Task: estimate the DFT-PBE result for the (11-20) BiNbLi2O6 surface (R-3) (film thickness 7.8 Å).
Answer: electron affinity χ 5.9 eV

Task: estimate the DFT-PBEsol result for Ta8B3C (P422).
Answer: shear sound speed (polycrystalline) 3.362 km s⁻¹ and θ_D from elastic constants 469.3 K

Q: What does SCAN give for Ga3Co (P4_2/mnm)?
A: The density of states within about 0.4 eV of the Fermi energy is 0.321 states/eV per atom.

Q: What does PBE0@PBE give for S_{N} (site 3 of 8) in ordered Ge0.5Si2.5N4 (Pm) (1 in every 16 substituted)?
A: The calculated gap between the highest occupied and lowest unoccupied levels is 2.273 eV, the M_tot per cell is 1 μB and the largest single-site spin moment (m_max) is 0.116 μB.

Q: What does LAK give for the (110) BiCoTi surface (F-43m) (film thickness 10.5 Å) (remark: doubtful: it includes the strain energy of another functional's geometry)?
A: The surface energy σ is 1.3 J/m².

Q: What does optB88-vdW give for a two-dimensional structure of GaIn2Se4 (P3m1) (N = 2 layers)?
A: The calculated bandgap energy is 0.0 eV.

Task: estimate the DFT-PBE result for L10 AuCu (P4/mmm).
Answer: calculated bandgap energy 0.0 eV

Q: What does DFT-PBEsol give for AlNiCo2 (I4/mmm)?
A: The density of states within about 0.4 eV of the Fermi energy is 1.186 states/eV per atom, the electron spin polarization in an energy window around E_F is -62.28 % and the largest single-site spin moment (m_max) is 1.287 μB.

Q: What does DFT-r2SCAN give for neutral V_{C} in Hf4C3N (Pm-3m) (relative to the pure elements, supercell of 32 atoms)?
A: The E_f is 2.0 eV.

Task: estimate the DFT (LDA) result for the (10-10) epsilon-TiO surface (film thickness 7.1 Å).
Answer: work function Φ 3.8 eV
Measurements on TiO (phase not stated) find a work function of 4.7 eV (photoemission spectroscopy).

Task: estimate the DFT-PBE result for the (110) ZB GaAs surface (film thickness 8.1 Å).
Answer: calculated bandgap energy 1.1 eV
In experiments on bulk GaAs (zincblende, F-43m), the band gap is 1.43 eV.

Q: What does DFT-PBE give for As_{O} in Sc2O3 (R-3c) (1 in every 24 substituted)?
A: The a is 5.435 Å, the lattice constant c is 14.56 Å, the average bond length at the dopant site (4 nearest neighbors) is 2.500 Å and the volumetric strain based on volume per atom is 4.040 %.

Task: estimate the DFT-PBE result for SiCO4 (C222_1).
Answer: K_0 54 GPa

Q: What does DFT-PBEsol give for the (001) ordered Hf0.5Zr0.5O2 surface (P2_1/c) (film thickness 8.1 Å)?
A: The electron affinity χ is 3.2 eV.

Q: What does DFT-HSE06 give for a two-dimensional structure of BN (P-6m2) (N = 3 layers)?
A: The IP is 6.6 eV.

Q: What does DFT-PBE give for the (11-20) NbTaLi2O6 surface (R-3) (film thickness 10.3 Å) (remark: doubtful: it includes the strain energy of another functional's geometry)?
A: The surface energy σ is 0.9 J/m².

Q: What does optB88-vdW give for a two-dimensional structure of WTaS4 (Cm) (1-layer)?
A: The density of states within about 0.2 eV of the Fermi energy is 0.429 states/eV per atom.

Task: estimate the DFT-HSE06 result for In2BP3 (Imm2).
Answer: calculated bandgap energy 0.9 eV

Q: What does DFT-PBE give for Ni3Pd2Pt3Si4 (Pm)?
A: The a is 6.291 Å, the unit-cell parameter b is 3.595 Å and the lattice constant c is 7.180 Å.

Q: What does DFT-PBEsol give for the (11-20) ordered Hf0.5Zr0.5 surface (P-6m2) (film thickness 4.8 Å)?
A: The density of states within about 0.2 eV of the Fermi energy is 1.270 states/eV per atom.

Task: estimate the SevenNet-l3i5 (machine-learned potential) result for BiSc2LaO6 (R3).
Answer: K_0 114 GPa

Q: What does PBEsol+D3(BJ) give for a two-dimensional structure of Bi3SbTe6 (Pm) (1-layer)?
A: The IP is 5.3 eV.

Task: estimate the HSE06@PBE result for Ga3Al3P2As3Sb (Cm).
Answer: calculated bandgap energy 1.4 eV

Task: estimate the DFT-PBEsol result for the (100) VBiO4 surface (P4/nbm) (film thickness 5.6 Å).
Answer: average nearest-neighbour interatomic distance 1.803 Å, film thickness measured between the outermost atomic centers 4.645 Å and minimum interatomic distance 1.653 Å